Simulation summary

DFT-r2SCAN gives a (110) slab of copper indium disulfide (CuInS$_2$) in Pnma, No. 62 (9.2 Å film) a valence band maximum below the vacuum level of 5.68 eV. Experiment gives CuInS2 (I-42d) an ionisation energy of 5.05 eV.

GAM predicts that Cs$_2$CaCl$_2$I$_2$ (100) in I4/mmm, No. 139 (8.1 Å film) has a valence band maximum below the vacuum level of 5.00 eV.

DFT-r2SCAN gives FrGaSSe (100) in P$\bar{1}$, No. 2 (16.6 Å film) a valence band maximum below the vacuum level of 5.40 eV.

TM predicts that Ba$_4$PbAt$_4$ (110) in C2/m, No. 12 (9.6 Å film) has a valence band maximum below the vacuum level of 3.04 eV.

DFT-HSE06 predicts that the (100) surface of Hg2SeTe in P-4m2 (11.2 Å film) has a valence band maximum below the vacuum level of 5.40 eV.

DFT-PBEsol gives CdHg$_2$Te$_3$ (010) in Cc, No. 9 (13.8 Å film) a valence band maximum below the vacuum level of 4.92 eV.

PBEsol+D3(BJ) predicts that ordered Mg$_{0.25}$Hg$_{0.75}$Te (11$\bar{2}$0) in R3m, No. 160 (4.6 Å film) has a valence band maximum below the vacuum level of 5.24 eV.

HSE06+D3(BJ) gives a freestanding sheet of NbSe$_2$IBr in P$\bar{1}$, No. 2 (4 layers) a valence band maximum below the vacuum level of 5.68 eV.

HISS+SOC gives MgSe$_2$ (100) in C2/m, No. 12 (9.2 Å film) a valence band maximum below the vacuum level of 5.99 eV.

WC gives the (100) surface of In2TeS4 in I4/m (7.3 Å film) a valence band maximum below the vacuum level of 5.73 eV.

HSE12 gives a (11$\bar{2}$0) slab of barium zinc oxysulfide (BaZnOS) in P3m1, No. 156 (8.0 Å film) a valence band maximum below the vacuum level of 5.32 eV.

DFT (LDA) predicts that an atomically thin sheet of orthorhombic CdSnSCl2 in Cmcm (layer count 1) has a valence band maximum below the vacuum level of 6.39 eV.

DFT-HSE06 predicts that the (010) surface of AlBN2 in Pc (11.3 Å film) has a valence band maximum below the vacuum level of 5.65 eV.

HSE03 gives a freestanding sheet of MnTeMoO$_6$ in P2$_1$2$_1$2, No. 18 (1 layer) (remark: not the ground state) a valence band maximum below the vacuum level of 7.32 eV.

mBEEF predicts that a (100) slab of strontium trisulfide (SrS$_3$) in P$\bar{4}$2$_1$m, No. 113 (13.3 Å film) has a valence band maximum below the vacuum level of 5.71 eV.

HISS predicts that LaAgOSe (100) in P4/nmm, No. 129 (6.1 Å film) has a valence band maximum below the vacuum level of 4.20 eV.

DFT-HSE06 gives the (10-10) surface of YAgSe2 in P-3m1 (13.9 Å film) a valence band maximum below the vacuum level of 5.74 eV.

DFT (LDA) predicts that a (110) slab of silver aluminium oxide (AgAlO$_2$) in I$\bar{4}$2d, No. 122 (7.0 Å film) has a valence band maximum below the vacuum level of 6.13 eV.

r²SCAN+D3(BJ) gives LiMgCl$_2$Br (010) in P2$_1$/m, No. 11 (5.6 Å film) a valence band maximum below the vacuum level of 7.37 eV.

TASK gives Ca$_2$CdAsSb (100) in Cmc2$_1$, No. 36 (6.6 Å film) a valence band maximum below the vacuum level of 3.94 eV.

HISS gives Cd$_3$Zn$_2$S$_3$Se$_2$ (100) in Imm2, No. 44 (6.0 Å film) a valence band maximum below the vacuum level of 6.36 eV.

DFT-HSE06 gives AgTlO$_2$ (11$\bar{2}$0) in R$\bar{3}$m, No. 166 (6.9 Å film) (remark: doubtful: this k-mesh is coarse for a metal) a valence band maximum below the vacuum level of 5.93 eV.

DFT-HSE06 gives the (11-20) surface of CdZn3Se3Te in P3m1 (10.3 Å film) a valence band maximum below the vacuum level of 5.77 eV.

DFT (LDA) predicts that the (100) surface of Sr4Bi2O in I4mm (9.9 Å film) has a valence band maximum below the vacuum level of 2.37 eV.

r²SCAN+D3(BJ) gives a freestanding sheet of ZnTeMoO$_6$ in P2$_1$2$_1$2, No. 18 (1 layer) a valence band maximum below the vacuum level of 8.15 eV.

HSE12s predicts that KH$_2$N (010) in P2$_1$2$_1$2, No. 18 (10.5 Å film) has a valence band maximum below the vacuum level of 3.90 eV.

DFT-PBEsol predicts that MgZn$_2$Te$_3$ (100) in I$\bar{4}$m2, No. 119 (6.5 Å film) has a valence band maximum below the vacuum level of 5.30 eV.

DFT-HSE06 gives the (110) surface of Mn2Ta2O7 in C2/m (10.5 Å film) (remark: not the ground state) a valence band maximum below the vacuum level of 7.04 eV.

MS-B86bl gives ordered Hg$_{0.6}$Zn$_{0.4}$Te (010) in Imm2, No. 44 (11.2 Å film) a valence band maximum below the vacuum level of 4.91 eV.

DFT (LDA) gives a freestanding sheet of ordered SnS$_{1.2}$Se$_{0.8}$ a valence band maximum below the vacuum level of 6.59 eV.

DFT-HSE06 gives ordered AlP$_{0.5}$Sb$_{0.5}$ (110) in I$\bar{4}$2d, No. 122 (8.2 Å film) a valence band maximum below the vacuum level of 5.69 eV.

mTASK predicts that a freestanding sheet of hafnium(IV) sulfide (HfS$_2$) in R$\bar{3}$m, No. 166 (3 layers) has a valence band maximum below the vacuum level of 6.82 eV.